DFT results

compound & space group & theory & remark & result \\
\hline
BiSb3S2Te4 & Cm & DFT-PBE & - & lattice constant a 20.93 Å; lattice parameter b 4.225 Å; cell parameter along the c axis 7.354 Å; ρ 5.917 g cm⁻³; ⟨d$_{NN}$⟩ 2.883 Å; β (conventional cell) 97.51 ° \\
BaSrTiSnO6 & F-43m & DFT (r2SCAN) & doubtful & m$_{h}$* (harmonic average over directions) 1.098 m₀ \\